First-principles data

| compound | space group | system | method | result |
|---|---|---|---|---|
| GaAs | F-43m | Fe on Ga's site at the intrinsic stacking fault on (111), charge 0 | r2SCAN (VASP) | magnetic moment of Fe (on the site nearest the fault plane) 3.57 μB; magnetic moment of Fe (far from the fault) 3.57 μB |
| InP (indium monophosphide) | F-43m | Fe on In's site at the intrinsic stacking fault on (111), in the q = 0 charge state | r2SCAN (VASP) | magnetic moment of Fe (on the site nearest the fault plane) 3.60 μB; magnetic moment of Fe (far from the fault) 3.60 μB |
| Ge (germanium) | Fd-3m | interstitial Fe at the coherent twin boundary on (111), in the q = 0 charge state | r2SCAN (VASP) | magnetic moment of Fe (on the lowest site in the fault) 1.96 μB; magnetic moment of Fe (far from the fault) 2.24 μB |
| GaN | P63mc | Fe on Ga's site at the inversion domain boundary of the type IDB* on (10-10), charge 0 | r2SCAN meta-GGA | magnetic moment of Fe (on the site nearest the fault plane) 3.90 μB; magnetic moment of Fe (far from the fault) 3.91 μB |
| BN (boron nitride) | F-43m | Fe on B's site at the coherent twin boundary on (111), rotational twin, defect charge q = 0 | r2SCAN meta-GGA | magnetic moment of Fe (on the site nearest the fault plane) 3.68 μB; magnetic moment of Fe (far from the fault) 0.72 μB |
| Al3Sc (scandium trialuminide) | Pm-3m | Fe on Al's site at the coherent twin boundary on (111) | r2SCAN meta-GGA | magnetic moment of Fe (on the site nearest the fault plane) 2.44 μB; magnetic moment of Fe (far from the fault) 2.51 μB |
| TiN (titanium(III) nitride) | Fm-3m | vacancy-mediated Fe diffusion, substitutional on the Ti site, paired with V_Ti | RPBE on r2SCAN geometries | magnetic moment of Fe (in the lowest state) 3.00 μB |
| InSb (indium monoantimonide) | F-43m | Fe on In's site at the intrinsic stacking fault on (111), in the q = 0 charge state | r2SCAN meta-GGA | magnetic moment of Fe (on the site nearest the fault plane) 3.62 μB; magnetic moment of Fe (far from the fault) 3.62 μB |